First-principles data

Calculations on Ba2HfReO6 [Pmma] with DFT-r2SCAN yield a net spin moment of 0.00 μB per atom.